Computed values

| compound | system | method | remark | electron affinity χ [eV] |
|---|---|---|---|---|
| SnSe | 2D slab | r2SCAN meta-GGA | doubtful: it relaxed to a cell whose proportions differ from the given one's by over 8% | 3.26 |